First-principles data

With LAK, we obtain for ScYN₂ [P4/mmm] a softest optical mode frequency at q = 0 (negative if unstable) of -100.3 cm⁻¹.
With rev-vdW-DF2, we obtain for 2H-MoTe₂ [P6₃/mmc] ((0001)-plane biaxial strain: +2%, cell clamped out of plane) a softest optical mode frequency at q = 0 (negative if unstable) of 23.50 cm⁻¹.